Computed values

Calculations on cubic NbTaAg2O6 (Fm-3m) with PBEsol yield a theoretical density of 7.881 g/cm^3, a mean nearest-neighbour (NN) spacing of 2.138 Å, a length of lattice vector a of 7.903 Å and an avg. NN distance at the Ag site (12 neighbors) of 2.794 Å.